Computed values

InAlO3 (space group R3c, No. 161), (11-20) surface, 5.1 Å thin film; LDA; surface energy γ: 1.47 J/m²